An O vacancy (charge 0; 2.7 Å into the amorphous HfO2 from the SiO2/HfO2 interface nearest the channel's upper face; nearest its centre are Hf at 2.0 Å, Hf at 2.1 Å and Hf at 2.2 Å) in a stack of (001) silicon with HfO$_2$ over an interlayer of SiO$_2$ was studied in PBEsol on HSE06 geometries (remark: atoms' shifts narrowly missed their lab check; one small model of the interface), where its defect-induced O 1s BE shift without final-state effects (one atom 2.7 Å from the defect center, higher signed value of the 2 site types there) equals 0.10 eV, its average initial-state O 1s BE shift due to the defect for 2 atoms 2.9 Å from its center equals 0.02 eV, its change in initial-state O 1s binding energy caused by the defect at one atom 3.1 Å from its centre equals 0.09 eV, its change in initial-state O 1s binding energy caused by the defect at one atom 3.2 Å from its centre equals 0.03 eV, its change in initial-state Si 2p binding energy caused by the defect at one atom 3.4 Å from its centre equals 0.11 eV and its average initial-state O 1s BE shift due to the defect for 2 atoms 3.4 Å from its center equals -0.03 eV.

Within PBEsol on HSE06 geometries, an O vacancy (charge +2; 0.4 Å into the amorphous HfO2 from the interface; nearest its centre are Zn at 2.0 Å, O at 2.3 Å and In at 2.3 Å) in a stack of non-crystalline HfO$_2$ layer over a non-crystalline In$_3$GaZn$_2$O$_8$ underlayer (remark: atoms' shifts narrowly missed their lab check; one small model of the interface; includes a wider rearrangement of the stack; atoms move off their sites) is found to have a change in initial-state O 1s binding energy caused by the defect at one atom 2.7 Å from its centre of 0.46 eV, an initial-state ΔBE(O 1s) due to the defect (single atom, lower ΔBE of 2 site types 2.9 Å from defect center) of -0.32 eV, a defect-induced O 1s BE shift without final-state effects (one atom 2.9 Å from the defect center, higher signed value of the 2 site types there) of 0.19 eV, a change in initial-state O 1s binding energy caused by the defect at one atom 3.0 Å from its centre of 0.16 eV, a change in initial-state O 1s binding energy caused by the defect at one atom 3.2 Å from its centre of 0.10 eV and a change in initial-state O 1s binding energy caused by the defect at one atom 3.4 Å from its centre of 0.00 eV.

An O vacancy (charge 0; 2.8 Å into the amorphous ZrO2 from the interface; nearest its centre are O at 1.5 Å, O at 1.6 Å and Zr at 1.6 Å) in a stack of non-crystalline ZrO$_2$ layer over a non-crystalline SiO$_2$ underlayer was studied in PBEsol on HSE06 geometries (remark: atoms' shifts narrowly missed their lab check; one small model of the interface; includes a wider rearrangement of the stack; atoms move off their sites), where its change in initial-state O 1s binding energy caused by the defect at one atom 1.5 Å from its centre equals -0.29 eV, its change in initial-state O 1s binding energy caused by the defect at one atom 1.6 Å from its centre equals 0.10 eV, its change in initial-state Zr 3d binding energy caused by the defect at one atom 1.6 Å from its centre equals -0.27 eV, its change in initial-state Zr 3d binding energy caused by the defect at one atom 2.3 Å from its centre equals -0.40 eV, its change in initial-state O 1s binding energy caused by the defect at one atom 2.3 Å from its centre equals 0.23 eV and its change in initial-state O 1s binding energy caused by the defect at one atom 2.5 Å from its centre equals 0.09 eV.

An O vacancy with added Cl (charge +1; 6.4 Å into the amorphous InGaZnO4 from the interface; nearest its centre are Cl at 0.0 Å, Ga at 2.3 Å and Ga at 2.5 Å) in a stack of model 2 of an amorphous SiO$_2$ film on amorphous InGaZnO$_4$ was studied in PBEsol on HSE06 geometries (remark: atoms' shifts narrowly missed their lab check; one small model of the interface; includes a wider rearrangement of the stack), where its defect-induced O 1s BE shift without final-state effects (one atom 3.4 Å from the defect center, higher signed value of the 2 site types there) equals 0.33 eV, its change in initial-state O 1s binding energy caused by the defect at one atom 3.5 Å from its centre equals 0.49 eV, its change in initial-state O 1s binding energy caused by the defect at one atom 3.6 Å from its centre equals 0.07 eV and its change in initial-state Zn 2p binding energy caused by the defect at one atom 3.6 Å from its centre equals 0.55 eV.

Within PBEsol on HSE06 geometries, an O vacancy (charge +2; 5.9 Å into the monoclinic HfO2 from the interface; nearest its centre are O at 2.1 Å, Hf at 2.3 Å and Hf at 2.3 Å) in a stack of interface model of monoclinic HfO$_2$(001) on a-SiO$_2$ (remark: atoms' shifts narrowly missed their lab check; one small model of the interface) is found to have a change in initial-state O 1s binding energy caused by the defect at one atom 2.1 Å from its centre of 0.84 eV, an initial-state Hf 4f BE shift due to the defect for the atom with the 3rd highest of 3 distinct values 2.3 Å from its center of 0.43 eV, an initial-state Hf 4f BE shift due to the defect for the atom with the 2nd highest of 3 distinct values 2.3 Å from its center of 0.50 eV, a defect-induced Hf 4f BE shift without final-state effects (one atom 2.3 Å from the defect center, maximum signed value of the 3 site types there) of 0.56 eV, an initial-state ΔBE(O 1s) due to the defect (single atom, lower ΔBE of 2 site types 2.5 Å from defect center) of 0.58 eV and a defect-induced O 1s BE shift without final-state effects (one atom 2.5 Å from the defect center, higher signed value of the 2 site types there) of 0.71 eV.

Within PBEsol on HSE06+D3(BJ) geometries, an O vacancy (charge +2; 5.1 Å into the amorphous HfO2 from the interface; nearest its centre are O at 1.9 Å, O at 2.0 Å and Hf at 2.2 Å) in a stack of amorphous HfO2 on monolayer MoS2 (remark: atoms' shifts narrowly missed their lab check; one small model of the interface; includes a wider rearrangement of the stack) is found to have a change in initial-state O 1s binding energy caused by the defect at one atom 1.9 Å from its centre of 0.59 eV, a change in initial-state O 1s binding energy caused by the defect at one atom 2.0 Å from its centre of 0.39 eV, a change in initial-state Hf 4f binding energy caused by the defect at one atom 2.2 Å from its centre of 0.38 eV, a change in initial-state O 1s binding energy caused by the defect at one atom 2.3 Å from its centre of 0.63 eV, a change in initial-state Hf 4f binding energy caused by the defect at one atom 2.3 Å from its centre of 0.33 eV and an initial-state ΔBE(O 1s) due to the defect (single atom, lower ΔBE of 2 site types 2.4 Å from defect center) of 0.24 eV.

An O vacancy (4.1 Å into the monoclinic HfO2(010) from the electrode's outer plane; nearest its centre are O at 0.5 Å, Hf at 1.9 Å and Hf at 2.2 Å) in a stack of monoclinic-phase HfO$_2$(010) between two Pt(111) electrodes was studied in PBEsol on r²SCAN geometries (remark: atoms' shifts narrowly missed their lab check; one small model of the interface; atoms move off their sites; the defect has rebonded away from its first site), where its change in initial-state O 1s binding energy caused by the defect at one atom 0.5 Å from its centre equals -0.01 eV, its change in initial-state Hf 4f binding energy caused by the defect at one atom 1.9 Å from its centre equals 0.46 eV, its change in initial-state Hf 4f binding energy caused by the defect at one atom 2.2 Å from its centre equals 0.49 eV, its change in initial-state Hf 4f binding energy caused by the defect at one atom 2.3 Å from its centre equals 0.16 eV, its change in initial-state O 1s binding energy caused by the defect at one atom 2.4 Å from its centre equals 0.19 eV and its initial-state ΔBE(O 1s) due to the defect (single atom, lower ΔBE of 2 site types 2.6 Å from defect center) equals -0.13 eV.

An O vacancy with 2 Al in place of Hf and Zr beside it (charge +2; 1.2 Å into the orthorhombic Hf0.5Zr0.5O2 from the interface; nearest its centre are O at 1.2 Å, Al at 1.7 Å and Al at 1.9 Å) in a stack of (100)-oriented orthorhombic Hf$_{0.5}$Zr$_{0.5}$O$_2$ on amorphous SiO$_2$ was studied in PBEsol on HSE06 geometries (remark: atoms' shifts narrowly missed their lab check; one small model of the interface; the alloy is an ordered stand-in), where its change in initial-state O 1s binding energy caused by the defect at one atom 3.1 Å from its centre equals 0.24 eV, its change in initial-state Hf 4f binding energy caused by the defect at one atom 3.1 Å from its centre equals 0.57 eV, its initial-state ΔBE(O 1s) due to the defect (single atom, lower ΔBE of 2 site types 3.2 Å from defect center) equals -0.14 eV, its defect-induced O 1s BE shift without final-state effects (one atom 3.2 Å from the defect center, higher signed value of the 2 site types there) equals 0.48 eV, its change in initial-state O 1s binding energy caused by the defect at one atom 3.4 Å from its centre equals 0.40 eV and its change in initial-state O 1s binding energy caused by the defect at one atom 3.5 Å from its centre equals 0.16 eV.

An O vacancy with added 2 H (charge +2; 0.6 Å into the amorphous Al2O3 from the interface; nearest its centre are H at 0.8 Å, H at 1.5 Å and Al at 2.1 Å) in a stack of amorphous Al2O3 on β-Ga2O3(-201) was studied in PBEsol on HSE06 geometries (remark: atoms' shifts narrowly missed their lab check; one small model of the interface; the glass has partly ordered; atoms move off their sites), where its change in initial-state O 1s binding energy caused by the defect at one atom 2.8 Å from its centre equals 0.48 eV, its change in initial-state O 1s binding energy caused by the defect at one atom 2.9 Å from its centre equals 1.77 eV, its initial-state ΔBE(O 1s) due to the defect (single atom, lower ΔBE of 2 site types 3.0 Å from defect center) equals 0.71 eV, its defect-induced O 1s BE shift without final-state effects (one atom 3.0 Å from the defect center, higher signed value of the 2 site types there) equals 1.21 eV, its change in initial-state Ga 2p binding energy caused by the defect at one atom 3.1 Å from its centre equals 0.47 eV and its change in initial-state O 1s binding energy caused by the defect at one atom 3.1 Å from its centre equals 0.68 eV.

Interstitial H (charge +1; 0.1 Å into the Si from the interface; nearest its centre are H at 0.0 Å, Si at 1.5 Å and O at 2.3 Å) in a stack of Si4O5N2 on Si(001) was studied in PBEsol on HSE06 geometries (remark: atoms' shifts narrowly missed their lab check; one small model of the interface; includes a wider rearrangement of the stack; atoms move off their sites), where its change in initial-state O 1s binding energy caused by the defect at one atom 2.9 Å from its centre equals 0.66 eV, its change in initial-state Si 2p binding energy caused by the defect at one atom 3.0 Å from its centre equals 1.02 eV, its initial-state Si 2p BE shift due to the defect for the atom with the 3rd highest of 3 distinct values 3.2 Å from its center equals 0.00 eV, its initial-state Si 2p BE shift due to the defect for the atom with the 2nd highest of 3 distinct values 3.2 Å from its center equals 0.25 eV, its defect-induced Si 2p BE shift without final-state effects (one atom 3.2 Å from the defect center, maximum signed value of the 3 site types there) equals 0.33 eV and its change in initial-state Si 2p binding energy caused by the defect at one atom 3.3 Å from its centre equals 0.26 eV.

Within PBEsol on HSE06 geometries, an O vacancy with added N (charge +5; 1.6 Å into the amorphous In2O3 from the interface; nearest its centre are N at 0.0 Å, O at 1.2 Å and O at 1.2 Å) in a stack of amorphous HfO2 on amorphous In2O3 (remark: atoms' shifts narrowly missed their lab check; one small model of the interface; includes a wider rearrangement of the stack; atoms move off their sites) is found to have an initial-state ΔBE(O 1s) due to the defect (single atom, lower ΔBE of 2 site types 1.2 Å from defect center) of 3.46 eV, a defect-induced O 1s BE shift without final-state effects (one atom 1.2 Å from the defect center, higher signed value of the 2 site types there) of 3.61 eV, a change in initial-state In 3d binding energy caused by the defect at one atom 2.3 Å from its centre of 0.79 eV, a change in initial-state O 1s binding energy caused by the defect at one atom 2.4 Å from its centre of 0.85 eV, a change in initial-state O 1s binding energy caused by the defect at one atom 2.5 Å from its centre of 1.28 eV and a change in initial-state O 1s binding energy caused by the defect at one atom 3.0 Å from its centre of 0.33 eV.

An O vacancy (charge +1; spin moment 1 μB; 5.7 Å into the amorphous ZrO2 from the interface; nearest its centre are Zr at 2.1 Å, Zr at 2.1 Å and Zr at 2.2 Å) in a stack of non-crystalline ZrO$_2$ layer over a non-crystalline Al$_2$O$_3$ underlayer was studied in PBEsol on HSE06 geometries (remark: atoms' shifts narrowly missed their lab check; one small model of the interface), where its change in initial-state O 1s binding energy caused by the defect at one atom 2.7 Å from its centre equals 0.15 eV, its change in initial-state O 1s binding energy caused by the defect at one atom 2.8 Å from its centre equals 0.34 eV, its change in initial-state O 1s binding energy caused by the defect at one atom 3.0 Å from its centre equals 0.10 eV, its change in initial-state O 1s binding energy caused by the defect at one atom 3.2 Å from its centre equals 0.14 eV, its change in initial-state O 1s binding energy caused by the defect at one atom 3.4 Å from its centre equals 0.27 eV and its initial-state ΔBE(O 1s) due to the defect (single atom, lower ΔBE of 2 site types 3.5 Å from defect center) equals 0.04 eV.

Si on Zr's site (3.5 Å into the orthorhombic Hf0.5Zr0.5O2 from the electrode's outer plane that the polarization points towards; nearest its centre are Si at 0.0 Å, O at 1.6 Å and O at 1.6 Å) in a stack of W(001)/o-Hf$_{0.5}$Zr$_{0.5}$O$_2$/W(001) capacitor with an excess of 6.0 O/nm² was studied in PBEsol on r²SCAN geometries (remark: atoms' shifts narrowly missed their lab check; one small model of the interface; the stack has a lower, rebuilt form; atoms move off their sites), where its initial-state ΔBE(O 1s) due to the defect (single atom, lower ΔBE of 2 site types 1.6 Å from defect center) equals 0.43 eV, its defect-induced initial-state O 1s binding-energy shift averaged over 2 atoms 1.6 Å from the defect center (higher-valued of 2 site types at that distance) equals 0.87 eV, its change in initial-state O 1s binding energy caused by the defect at one atom 1.7 Å from its centre equals 1.18 eV, its change in initial-state O 1s binding energy caused by the defect at one atom 3.0 Å from its centre equals -0.39 eV, its change in initial-state Zr 3d binding energy caused by the defect at one atom 3.0 Å from its centre equals 0.21 eV and its initial-state ΔBE(Hf 4f) due to the defect (single atom, lower ΔBE of 2 site types 3.1 Å from defect center) equals 0.25 eV.

Interstitial O (charge -2; 1.8 Å into the amorphous Al2O3 from the interface; nearest its centre are O at 0.0 Å, Al at 1.8 Å and Al at 1.9 Å) in a stack of non-crystalline Al$_2$O$_3$ layer over a non-crystalline InGaZnO$_4$ underlayer was studied in PBEsol on HSE06 geometries (remark: atoms' shifts narrowly missed their lab check; one small model of the interface; includes a wider rearrangement of the stack; atoms move off their sites), where its change in initial-state O 1s binding energy caused by the defect at one atom 3.2 Å from its centre equals -0.44 eV, its change in initial-state Al 2p binding energy caused by the defect at one atom 3.3 Å from its centre equals -0.50 eV, its change in initial-state Ga 2p binding energy caused by the defect at one atom 3.3 Å from its centre equals -0.29 eV and its change in initial-state O 1s binding energy caused by the defect at one atom 3.3 Å from its centre equals 0.09 eV.

Interstitial H (charge -1; 5.2 Å into the amorphous Al2O3 from the interface at the Ga face (0001) of GaN; nearest its centre are H at 0.0 Å, Al at 1.6 Å and Al at 2.3 Å) in a stack of Al$_2$O$_3$/GaN(0001) interface was studied in PBEsol on HSE06 geometries (remark: atoms' shifts narrowly missed their lab check; one small model of the interface; the glass has partly ordered; atoms move off their sites), where its average initial-state O 1s BE shift due to the defect for 2 atoms 2.9 Å from its center equals -0.38 eV, its change in initial-state Al 2p binding energy caused by the defect at one atom 2.9 Å from its centre equals -0.23 eV, its change in initial-state O 1s binding energy caused by the defect at one atom 3.1 Å from its centre equals -0.40 eV, its change in initial-state Al 2p binding energy caused by the defect at one atom 3.1 Å from its centre equals -0.09 eV, its initial-state ΔBE(Al 2p) due to the defect (single atom, lower ΔBE of 2 site types 3.2 Å from defect center) equals -0.90 eV and its defect-induced Al 2p BE shift without final-state effects (one atom 3.2 Å from the defect center, higher signed value of the 2 site types there) equals -0.29 eV.